First-principles data

Q: What does DFT-PBEsol give for PtAgCuAl (Pmmm) (+1% biaxial strain in the (001) plane)?
A: The volume is 14.3 Å^3/atom.

Task: estimate the MACE-MPA-0 (machine-learned potential) result for monoclinic Ge2 Mo1 Si4 W2 (Cm) (uniaxial strain ε = -1.5% along [010]).
Answer: volume 14.0 Å^3/atom

Q: What does r²SCAN+rVV10 give for monoclinic Li2 Nb1 O6 Ta1 (C2)?
A: The volume is 11.7 Å^3/atom.

Q: What does DFT-PBE give for rhombohedral Li2 Na2 Se1 Te1 (R3m)?
A: The volume is 25.5 Å^3/atom.

Task: estimate the PET-MAD-S 1.6+D3(BJ) (machine-learned potential) result for monoclinic ordered WS1.75Te0.25 (Cm) (uniaxial strain ε = +0.8% along [100]).
Answer: volume 19.1 Å^3/atom

Task: estimate the PBE+D3(BJ) result for InBAsSb (R3m).
Answer: volume 20.9 Å^3/atom

Task: estimate the DFT-PBE result for In5PSb4 (R3m) (-1.5% uniaxial strain along [0001]).
Answer: volume 34.1 Å^3/atom

Q: What does CHGNet 0.3.0 (machine-learned potential) give for AlVRe2 (F-43m) (+1.5% uniaxial strain along [001])?
A: The volume is 14.3 Å^3/atom.